Computed values

- CrFeO₃ (R3̄), neutral Fe(Cr) center, 40 atoms per supercell: r2SCAN meta-GGA net spin moment of the cell 14 μB, largest spin moment on one atom 3.779 μB
- wurtzite GaAs (P63mc), (10-10) surface, 7.0 Å film: DFT (PBE) ionization energy 4.97 eV; vs lab value: GaAs (F-43m): ionisation energy 5.47 eV (vacuum-cleaved surface)
- Ni₃AgIn₈ (P422): DFT (PBEsol) (remark: doubtful: it includes the strain energy of another functional's geometry) formation energy -0.10 eV per atom
- Ge₂SeTe (P2₁/m), 2D sheet, 2L: DFT-LDA (remark: doubtful: the cells may differ in a second way, such as a distortion that only some of them made, so their differences needn't come from the stated change) calculated band gap 0.40 eV
- L12 AuCu3 (Pm-3m), (111) surface, 6.5 Å film: DFT (PBEsol) (remark: doubtful: the k-mesh, or the interpolation on it, may be too coarse) density of states within about 0.2 eV of the Fermi level 0.509 states/eV per atom
- In2AlGaP3As (Cm): revPBE (remark: doubtful: it includes the strain energy of another functional's geometry) energy of mixing from In2Ga2P3As and In2Al2P3As in the Cmm2 structure 0.998 meV/atom
- ScAl₅N₆ (R3), neutral V(N) center (site 2 of 4), relative to the pure elements, supercell of 24 atoms: DFT (PBE) formation energy 4.76 eV
- Sr₃CdFe₂O₆ (C2/m): vdW-DF-cx formation energy -2.17 eV per atom
- In5PAs4 (I-4m2), (100) surface, 8.6 Å film: DFT (PBEsol) surface energy 0.56 J/m²
- wurtzite MgTe (P63mc), neutral Mg vacancy, 36-atom cell: DFT (PBEsol) mean outward shift of the defect site's first shell of neighbours -0.197 Å, largest shift of a host atom 0.229 Å
- Cd6Te5S (P31m): DFT (PBEsol) hole mass (harmonic mean over directions) 0.175 m_e, shear modulus (Hill average) 14.03 GPa, Young's modulus (Hill average) 38.06 GPa, highest zone-centre vibration of the computed cell 260.6 cm⁻¹, energy of mixing from CdS and CdTe in the P63mc structure 10.74 meV/atom, Poisson's ratio (Hill average) 0.356
- Mn₂Co₄GaSi (R3̄m), neutral V(Mn) center, relative to the pure elements, supercell of 32 atoms: PET-OMat-S (machine-learned potential) formation energy 1.93 eV
- GeSb₂SeTe₃ (R3m): rev-vdW-DF2 (remark: doubtful: the gap is so narrow that the bands may be inverted) electron effective mass 0.13 electron masses
- CdBiO₂Cl, 2D sheet: SCAN ionization energy 7.14 eV
- Li₂Fe₂CS (P4mm): DFT (PBEsol) lattice constant a 3.506 Å, lattice constant c 5.385 Å
- GaSe (P6₃/mmc), (101̄0)-oriented surface, 9.9 Å slab: DFT (PBE) surface energy 0.28 J/m²
- TaMoC₂ (Imm2), (1 0 0)-oriented surface, 4.4 Å slab: DFT (PBEsol) mean distance to the nearest neighbour 2.074 Å, distance between the film's outermost nuclei 2.792 Å, shortest distance between two atoms 2.001 Å
- YIn₂Cu₃O₆ (C2/m), (0 1 0)-oriented surface, 15.2 Å slab: DFT (PBE) electron affinity 3.77 eV
- GdYN2 (P4/mmm), (110) surface, 4.9 Å film: DFT (PBEsol) calculated band gap 0.00 eV
- Sn3SSe5 (Cm), sheet, 2 layers: r2SCAN+rVV10 (remark: doubtful) electron affinity 5.23 eV
- In₂ScGaAl₂N₆ (Cm): DFT (PBEsol) volume 12.9 Å³ per atom
- TaC, film, in (110) orientation,, about 8 Å thick, with niobium in place of the outermost tantalum: DFT (PBEsol) density of states within about 0.2 eV of the Fermi level 0.378 states/eV per atom
- ScAlN₂ (P3m1), Se(N) center (site 2 of 6), substituted fraction x = 1/18: DFT (PBEsol) substitution energy 3.52 eV
- HfO2 (Pca21), (100) surface, 7.8 Å film: DFT (PBEsol) surface energy 1.53 J/m²